First-principles data

MACE-MPA-0 (machine-learned potential) run on inverse perovskite Sc3AlN, on the lattice of Sc3InN finished: G_VRH = 72.47 GPa, VRH-averaged elastic modulus E = 170.0 GPa, elastic modulus C11 = 158.4 GPa, elastic modulus C12 = 50.72 GPa, elastic modulus C44 = 88.44 GPa, VRH Poisson's ratio = 0.173; vs observed: unstrained Sc3AlN (cubic, Pm-3m): Young's modulus 249 GPa
optB88-vdW run on beta-Bi2Pd, -3.6% uniaxial strain along [110], other dimensions held finished: density of states within about 0.2 eV of the Fermi energy = 0.412 states/eV per atom, average Fermi velocity = 8.764 10⁵ m/s, strain energy per atom = 10.06 meV/atom, uniaxial stress σ (positive in tension) = -3.538 GPa
PBEsol run on CuTiS2 in P-3m1 finished: theoretical band-gap energy = 0.00 eV
PET-OMat-S (machine-learned potential) run on TaPt2Si3 in Pmc2_1 finished: incompressibility = 172 GPa
PBE run on PtAgCu3 in R3m finished: E_form = -0.01 eV/atom
SevenNet-0 (machine-learned potential) run on skutterudite-type NiSb3 finished: atomic volume = 24.6 Å3/atom
PBE run on ordered MoSe0.5S1.5, nanosheet, +1.6% uniaxial strain along a shortest lattice vector, other dimensions held finished: valence band maximum below the vacuum level = 5.64 eV
PBEsol run on Na3Cu5O4 in Cm, -0.8% biaxial strain in the (001) plane finished: strain energy per atom = 0.603 meV/atom